Computed values

| crystal | space group | theory | ρ(300 K) [μΩ·cm] |
|---|---|---|---|
| HfCuAl2 | P4/mmm, no. 123 | PBEsol | 12.0 |